crystal, space group, case, measured, theory, remark, result
emplectite BiCuS2, -, "temperature: 600, bands: hse06, carriers: electrons, doping: 19", -, phonons at Γ and the response to a field (r2SCAN+rVV10), -, "static permittivity, as AMSET was given it 24.0; polar phonon's effective energy 23 meV"
LaSbSiO6, P-6c2, -, -, HSE06, -, calculated least direct gap 6.09 eV; calculated band gap with spin-orbit coupling 5.78 eV; density 5.66 g/cm³; energy above competing phases 36 meV/atom
SiO2, P-4, (001) surface, "SiO2 (amorphous): mean surface energy = 0.26 J/m² (296 K, total surface energy, anhydrous, heat of solution)", PBEsol, may be polar, surface energy 1.27 J/m2
CdBeO2, I-42d, -, -, r²SCAN, -, lattice thermal conductivity along a at 300 K by the Boltzmann equation in r2SCAN 8.99 W/(m K); lattice thermal conductivity along b at 300 K by the Boltzmann equation in r2SCAN 8.99 W/(m K); lattice thermal conductivity along c at 300 K by the Boltzmann equation in r2SCAN 8.19 W/(m K); free path beyond which half of the heat is carried at 300 K by the Boltzmann equation in r2SCAN 68.4 nm; mean lattice thermal conductivity with one isotope of each element at 300 K by the Boltzmann equation in r2SCAN 8.93 W/(m K); share of the heat-carrying phonons' scattering that is by four-phonon collisions at 300 K by the Boltzmann equation in r2SCAN 7.8 %